DFT results

In₃LiBa (space group I-4m2), with the lattice vectors of BaZnIn₃ / DFT (PBEsol) / average nearest-neighbour interatomic distance 2.996 Å / mean distance d_avg of the 4 nearest atoms from the Li site 2.852 Å